DFT results

Within r²SCAN on r²SCAN+rVV10 geometries, a surface Rh atom (bonded to 9 Rh, and to C of the adsorbate; 0.1 Å above the adsorbate-free surface's top heavy atom; one of 4 alike) beside intact adsorbed hexafluorobutadiene on bare Rh(111) (coverage 1.01 per nm²) is found to have a Bader charge of Rh (ground state) of 0.06 e and a Bader charge of Rh (with the core hole, counting its charge) of -0.07 e.